Simulation summary

## body-centered cubic Nb, substitutional Fe, 1 in 32
DFT (r2SCAN) results
density of states within about 0.4 eV of the Fermi level: 1.280 states/eV per atom

## tetragonal B2NP (P-4m2, #115), (100) slab, 13.0 Å film
PET-OMat-S (machine-learned potential) results
surface energy: 1.04 J/m2

## trigonal Sn2Ca6O (P-3m1, #164), (10-10) slab, 11.9 Å film
DFT (PBEsol) results
electron affinity: 3.42 eV

## orthorhombic ZnSn2O3 (Pmmn, #59)
rVV10 results
hole mass (harmonic mean over directions): 0.662 m_e
shear modulus (Hill average): 15.84 GPa
Young's modulus (Hill average): 40.14 GPa
Poisson's ratio (Hill average): 0.267

## V3PtN (C2/m), (100) surface, 8.8 Å film
hybrid DFT (HSE06) results
density of states within about 0.2 eV of the Fermi level: 0.592 states/eV per atom

## orthorhombic AuCa (Cmcm, #63), neutral Ca monovacancy, 24-atom cell, Au-rich
DFT (PBEsol) results
formation energy: 0.93 eV

## orthorhombic Sn2Zn2Y (Cmcm, #63)
optPBE-vdW results
theoretical band gap: 0.00 eV

## MnRhCoGa (F-43m), (110) surface, 8.2 Å film
DFT (PBEsol) results
density of states within about 0.2 eV of the Fermi level: 0.892 states/eV per atom
spin polarisation near the Fermi level: 30.39 %
largest spin moment on one atom: 3.487 μB